Calculated properties

With DFT-r2SCAN, we obtain for an O atom (bonded to 2 In, 1 Ga and 1 Zn; 3.87 Å from the defect) at interstitial H (charge -1; as a hydroxyl; nearest metals Zn at 2.3 Å, Ga at 2.3 Å, In at 2.5 Å, Ga at 2.8 Å and In at 2.8 Å) in a-InGaZnO₄ obtained at a quenching rate of 3 K ps⁻¹ (remark: not checked against measurements; a learned potential made the glass; it may ionize in a larger cell; metals trap two of the electrons, and in HSE06 such forms are almost never as stable as charge +1; without the cell's charged background, about 0.2 eV higher per unit of positive charge; with the core hole its sign may differ) an initial-state oxygen 1s core-electron binding energy minus its mean value in the film without defects of 0.54 eV and a defect-induced initial-state shift in the O 1s binding energy of the same atom of -0.03 eV.